DFT results

Within r²SCAN, Co3Ni4 (#139) is found to have a states at the Fermi level of 0.88 per eV per atom.

Within r²SCAN, FePdAs (#11) is found to have a states at the Fermi level of 0.45 per eV per atom.

Y2Fe3Ru (#194) was studied in r²SCAN, where its states at the Fermi level equals 0.72 per eV per atom.

Within r²SCAN, Mg2MnNi2 (#71) is found to have a states at the Fermi level of 0.44 per eV per atom.

SrPt5Sb2 (#71) was studied in r²SCAN, where its states at the Fermi level equals 0.67 per eV per atom.

Sr2Pd2Sn (Fdd2) was studied in r²SCAN, where its states at the Fermi level equals 0.090 per eV per atom.

Within r²SCAN, VRu3Ga2 (P4/mmm) is found to have a states at the Fermi level of 0.39 per eV per atom.

Fe3CoNi2 (#65) was studied in r²SCAN, where its states at the Fermi level equals 0.70 per eV per atom.

Within r²SCAN, Sc4SiSeS2 (#10) is found to have a states at the Fermi level of 0.36 per eV per atom.

Within r²SCAN, LiCdZn2F8 (#12) is found to have a states at the Fermi level of 0.34 per eV per atom.

PtZr6N4 (Cmcm) was studied in r²SCAN, where its states at the Fermi level equals 0.38 per eV per atom.

Fe2Ni3Pt (#12) was studied in r²SCAN, where its states at the Fermi level equals 0.72 per eV per atom.

Within r²SCAN, VRhGa2 (#123) is found to have a states at the Fermi level of 0.67 per eV per atom.

Within r²SCAN, RuPd8 (#139) is found to have a states at the Fermi level of 0.93 per eV per atom.

Within r²SCAN+rVV10, Ag6RuCl12 (R-3) is found to have a states at the Fermi level of 0.33 per eV per atom.

Within r²SCAN, VW3Cr2 (#123) is found to have a states at the Fermi level of 0.53 per eV per atom.

Sc2ZnGa9 (#123) was studied in r²SCAN, where its states at the Fermi level equals 0.41 per eV per atom.

Ba2ZnSn2 (#12) was studied in r²SCAN, where its states at the Fermi level equals 0.053 per eV per atom.

Within r²SCAN, Ba2AuGa3Sn4 (P-4m2) is found to have a states at the Fermi level of 0.30 per eV per atom.

Mg2Rh3Te (P-3m1) was studied in r²SCAN, where its states at the Fermi level equals 0.53 per eV per atom.

K2ReS4 (P21/m) was studied in r²SCAN+rVV10, where its states at the Fermi level equals 0.41 per eV per atom.

Ti6NbPt5 (#10) was studied in r²SCAN, where its states at the Fermi level equals 0.67 per eV per atom.

Within r²SCAN, MgRh2B2 (#70) is found to have a states at the Fermi level of 0.060 per eV per atom.

Ca11Au4In9 (#65) was studied in r²SCAN, where its states at the Fermi level equals 0.44 per eV per atom.